DFT results

## Si(110), with one F on each top Si atom, etch step (*Si)SiF3 + Br(g) → *Si• + SiBrF3(g) (Br• breaking the last Si-Si back bond; once the site has reacted with 2 F2), 1.25 nm² cell
RPBE//r²SCAN+rVV10 results
remark: not checked against measurements; without the halogen atom's spin-orbit coupling
initial-state adsorption energy E_ads (negative values indicate binding): 0.04 eV
reaction energy at infinite separation of both reactants and products: -3.97 eV
reaction energy to the adsorbed products, referenced to the separated reactants, excluding desorption: -3.42 eV

## bare InP film surface, (110) orientation, reaction TiCl4 → TiCl3* + Cl* (dissociative adsorption), in-plane supercell area 1.47 nm²
HSE06-D3(BJ)//r²SCAN+rVV10 results
remark: not checked against measurements
binding energy before reaction (negative if bound): -1.51 eV
reaction energy ΔE, separated reactants → product: -1.60 eV

## amorphous Si3N4 with 4.3 F and 4.3 NH per nm², etch step (*N)3SiF + CF4(g) → (*N)2SiF2 + *N(CF3) (CF4 breaking the Si-N back bond), at the Si that starts bonded to F at 1.58, N at 1.73, N at 1.77 and N at 1.80 Å, whose 1.73 Å bond breaks, 1.16 nm² cell
RPBE//r²SCAN+rVV10 results
remark: not checked against measurements; one patch of a glass that a learned potential made; one site of one small amorphous model; the surface is metastable, as it has a lower form
binding energy of the reactant to the surface (negative if bound): 0.13 eV
reaction energy E_rxn of product formation at the best site located, referenced to infinitely separated reactants: 0.22 eV

## β-ZrF4(100) with one added ZrF4 unit, ligand transfer F* + Zn(C2H5)2 → C2H5* + ZnF(C2H5), which hands C2H5 to the added Zr atom (originally bonded to 6 F), 1.54 nm² cell
RPBE//r²SCAN+rVV10 results
remark: not checked against measurements
initial-state adsorption energy E_ads (negative values indicate binding): 0.34 eV
reaction energy to the adsorbed products, referenced to the separated reactants, excluding desorption: 0.69 eV
reaction energy ΔE = E(separated products) − E(separated reactants), lowest-energy surface structure found: 1.04 eV

## 4H-SiC(0001), with one H on each top Si atom, reaction Si-H* + ZnEt2 → Si-ZnEt* + C2H6 (ligand exchange on a hydrogen-ended surface), 0.98 nm² cell
rev-vdW-DF2//r²SCAN+rVV10 results
remark: not checked against measurements; on the hexagonally stacked one of this polytype's two terraces
initial-state adsorption energy ΔE_ads (negative if energetically favourable): -0.38 eV
energy of reaction ΔE_r (reactants and products both separated): -0.80 eV
ΔE_rxn from separated reactants to products still adsorbed on the surface: -0.99 eV
desorption energy of the gaseous byproduct: 0.19 eV

## fluorinated α-Al2O3(0001), with 15.3 F per nm², ligand transfer F* + Al(CH3)3 → CH3* + AlF(CH3)2, which hands CH3 to a top Al atom (originally bonded to 3 O and 3 F; already with 2 CH3 in place of as many F), 1.37 nm² cell
ωB97M-V//r²SCAN+rVV10 results
remark: not checked against measurements
initial-state adsorption energy E_ads (negative values indicate binding): -0.52 eV

## α-cristobalite SiO2(101) with 4.9 single Si-OH groups per nm², reaction O-SiHMe(OEt)* + O3 → O-SiMe(OEt)(OOOH)* (oxidant's insertion; following O-H* + SiHMe(OEt)2 → O-SiHMe(OEt)* + EtOH; the grafted Si is bonded to one O of the surface), in-plane supercell area 1.63 nm²
rev-vdW-DF2//r²SCAN+rVV10 results
remark: not checked against measurements
binding energy before reaction (negative if bound): -0.24 eV
reaction energy ΔE, separated reactants → product: -3.47 eV
E_rxn at the most stable site found (product vs. separated reactants): -3.60 eV

## (100) germanium with a 2×1 dimer reconstruction and every dimer atom singly H-terminated, etch step (*Ge)2(*GeH)Ge(NH2) + H2O(g) → (*Ge)2Ge(NH2)(OH) + *GeH2 (H2O breaking the Ge-Ge dimer bond), A_cell = 1.28 nm²
HSE06-D3(BJ)//r²SCAN+rVV10 with a ωB97M-V cluster correction results
remark: not checked against measurements
binding energy of the reactant to the surface (negative if bound): -0.40 eV
ΔE (separated reactants → product): -0.20 eV

## (10-10) face of AlN, otherwise bare, reaction B(C2H5)3(g) + NH2* → NH(B(C2H5)2)* + C2H6(g) (exchange with a surface group; the two bonds swap partners) at a surface Al atom, with H bound to one N next to the site, in a cell of 1.23 nm²
RPBE//r²SCAN+rVV10 results
remark: not checked against measurements
initial-state adsorption energy ΔE_ads (negative if energetically favourable): -0.44 eV
energy of reaction ΔE_r (reactants and products both separated): -1.08 eV
ΔE_rxn from separated reactants to products still adsorbed on the surface: -0.89 eV
desorption energy of the gaseous byproduct: -0.20 eV

## LaF3(0001), ligand transfer F* + SiF2Cl2 → Cl* + SiF3Cl, which hands Cl to a top La atom (originally bonded to 9 F), 1.33 nm² cell
rev-vdW-DF2//r²SCAN+rVV10 results
remark: not checked against measurements
initial-state adsorption energy E_ads (negative values indicate binding): -0.63 eV

## (100) surface of Si0.5Ge0.5 in the 2×1 reconstruction with one H at each end of every dimer, etch step (*Ge)(*Si)(*SiH)Ge(OH) + H2O(g) → (*Si)(*SiH)Ge(OH)2 + *GeH (H2O breaking the Ge-Ge back bond), Ge with O at 1.81 Å, Si at 2.40 and 2.47 Å and Ge at 2.45 Å in the initial state, 2.45 Å bond ruptured, 1.22 nm² per cell
RPBE//r²SCAN+rVV10 results
remark: not checked against measurements; one random arrangement of the alloy
binding energy of the reactant to the surface (negative if bound): -0.07 eV
ΔE (separated reactants → product): 1.01 eV

## bare GaAs(001)-c(4×4) (β structure), reaction AsH2C(CH3)3(g) → AsHC(CH3)3* + H* (dissociative adsorption) at the two atoms of one dimer (bare As and bare As), dimer located midway along its block, lateral cell area 1.28 nm²
rev-vdW-DF2//r²SCAN+rVV10 results
remark: not checked against measurements
binding energy before reaction (negative if bound): -0.46 eV
E_rxn at the most stable site found (product vs. separated reactants): -0.54 eV

## SnF4(001), ligand transfer F* + Ga(CH3)3 → CH3* + GaF(CH3)2, which hands CH3 to a top Sn atom (originally bonded to 6 F), 1.65 nm² cell
RPBE//r²SCAN+rVV10 results
remark: not checked against measurements; its electronic state is in doubt
initial-state adsorption energy E_ads (negative values indicate binding): 0.42 eV

## clean amorphous HfO2 surface, ligand transfer O* + MoF6 → O-MoF5* + F*, which hands F to a top Hf atom (originally bonded to 5 O), 1.19 nm² slab cell
rev-vdW-DF2//r²SCAN+rVV10 results
remark: not checked against measurements; one patch of a glass that a learned potential made
initial-state adsorption energy E_ads (negative values indicate binding): -2.38 eV
ΔE_rxn (separated reactants → product): -2.86 eV
reaction energy ΔE = E(product) − E(separated reactants), most favorable site found: -3.02 eV

## clean Ge(001)-2×1, reaction SiH2Cl2(g) → SiHCl2* + H* (dissociative adsorption; SiHCl2 goes to the Ge atom and H to the Ga atom) at the two atoms of one dimer (bare Ge and bare Ga), 2.56 nm² cell
RPBE//r²SCAN+rVV10 results
remark: not checked against measurements
binding energy before reaction (negative if bound): 0.33 eV
reaction energy ΔE, separated reactants → product: -0.31 eV

## clean GaSb(110), reaction AsH3(g) → AsH2* + H* (dissociative adsorption; AsH2 goes to the Ga atom and H to the Sb atom) at two bonded surface atoms (bare Ga and bare Sb), 1.58 nm² cell
ωB97M-V//r²SCAN+rVV10 results
remark: not checked against measurements
binding energy before reaction (negative if bound): -0.66 eV
reaction energy ΔE, separated reactants → product: -0.26 eV

## otherwise clean GaN(10-10), with one Mg atom in the nearest like top site that isn't bonded to the site, reaction NH3(g) + CH3* → NH2* + CH4(g) (exchange with a surface group; the molecule's H atom bonds to the surface group's C atom, and the rest of the molecule stays on the surface) at a surface Ga atom, a neighbouring N bears H, 1.32 nm² cell
rev-vdW-DF2//r²SCAN+rVV10 results
remark: not checked against measurements
binding energy before reaction (negative if bound): -1.47 eV
E_rxn (separated products vs. separated reactants): -0.56 eV
reaction energy to the adsorbed product state, referenced to the separated reactants, before desorption: -0.88 eV
desorption energy E_des (gaseous product): 0.33 eV

## unpassivated MgO(100) surface, ligand transfer O* + TaF5 → O-TaF4* + F*, which hands F to a top Mg atom (originally bonded to 5 O), 1.41 nm² slab cell
r²SCAN+rVV10 results
remark: not checked against measurements
initial-state adsorption energy E_ads (negative values indicate binding): -3.35 eV
ΔE_rxn (separated reactants → product): -0.64 eV

## adsorbate-free hexagonal La2O3(0001) surface, etch step HBr(g) → Br (on 2 La) + H (on 1 O), with the surface's La-O formed (HBr splitting its H-Br bond, starting over La and O), 1.20 nm² slab cell
RPBE//r²SCAN+rVV10 results
remark: not checked against measurements
initial-state adsorption energy E_ads (negative values indicate binding): 0.05 eV
ΔE_rxn (separated reactants → product): -1.36 eV

## bare bixbyite In2O3(111), etch step *InF + HF(g) → *InF-F + H (on 1 O) (HF splitting its H-F bond; once the site has reacted with 1 HF), 1.78 nm² cell
rev-vdW-DF2//r²SCAN+rVV10 results
remark: not checked against measurements
binding energy of the reactant to the surface (negative if bound): -0.98 eV
ΔE (separated reactants → product): -1.00 eV

## GaN(0001):H, reaction B(C2H5)3(g) + H* → B(C2H5)2* + C2H6(g) (exchange with a surface group; the molecule's C atom bonds to the surface group's H atom, and the rest of the molecule stays on the surface) at a surface Ga atom, θ_H = 0.75 ML, cell area 1.05 nm²
HSE06-D3(BJ)//r²SCAN+rVV10 results
remark: not checked against measurements
binding energy before reaction (negative if bound): -0.80 eV
E_rxn (separated products vs. separated reactants): 0.16 eV
reaction energy to the adsorbed product state, referenced to the separated reactants, before desorption: -0.39 eV
desorption energy E_des (gaseous product): 0.55 eV

## bare anatase TiO2(101), reaction TiCl4 → TiCl3* + Cl* (dissociative adsorption), 1.16 nm² cell
HSE06-D3(BJ)//r²SCAN+rVV10 results
remark: not checked against measurements
initial-state adsorption energy ΔE_ads (negative if energetically favourable): -2.03 eV
product energy relative to the isolated reactants: -1.93 eV

## bare monoclinic WO3(001), ligand transfer O* + Hacac → O-H* + acac*, which hands acac to a top W atom (originally bonded to 5 O), 1.08 nm² cell
HSE06-D3(BJ)//r²SCAN+rVV10 results
remark: not checked against measurements; its electronic state is in doubt
initial-state adsorption energy E_ads (negative values indicate binding): -1.18 eV

## clean (010)-oriented β-Ga2O3 surface, etch step *Ga + *OH + HF(g) → *Ga-F + H2O(g) (HF turning OH into H2O; once the site has reacted with 1 HF), A_cell = 1.37 nm²
RPBE//r²SCAN+rVV10 results
remark: not checked against measurements; the surface is metastable, as it has a lower form
binding energy of the reactant to the surface (negative if bound): 0.02 eV
energy of reaction for infinitely separated reactants and products: 0.32 eV
E(adsorbed products) − E(separated reactants): -0.64 eV

## bare (110) surface of rutile SnO2, ligand transfer O* + COF2 → O-COF* + F*, which hands F to a top Sn atom (originally bonded to 5 O), 1.29 nm² slab cell
ωB97M-V//r²SCAN+rVV10 results
remark: not checked against measurements; sensitive to the slab's thickness
initial-state adsorption energy E_ads (negative values indicate binding): -1.79 eV
ΔE_rxn (separated reactants → product): -2.70 eV

## bare In0.5Ga0.5As(110), etch step HF(g) → F (on 1 Ga) + H (on 1 As) (HF splitting its H-F bond, starting over Ga and As), 1.46 nm² cell
rev-vdW-DF2//r²SCAN+rVV10 results
remark: not checked against measurements; the alloy is an ordered stand-in
binding energy of the reactant to the surface (negative if bound): -0.49 eV
ΔE (separated reactants → product): -0.61 eV
E_product,min − E_reactants for the same dissociation, product bonding not necessarily as written: -0.79 eV

## clean (001) face of ZrO2 in the monoclinic phase, etch step Cl2(g) → Cl (on 1 O and 2 Zr) + Cl (on 1 Zr) (Cl2 breaking its Cl-Cl bond), A_cell = 1.07 nm²
HSE06-D3(BJ)//r²SCAN+rVV10 results
remark: not checked against measurements; the surface is metastable, as it has a lower form
binding energy of the reactant to the surface (negative if bound): -0.69 eV